DFT results

PET-OMat-S (machine-learned potential) gives Pt3NiAl5 (space group P3m1) an E_form of -0.74 eV atom⁻¹.

HSE06 hybrid DFT predicts that hexagonal GaNbTiC (space group P63mc, #186) has an E_form of -0.83 eV atom⁻¹.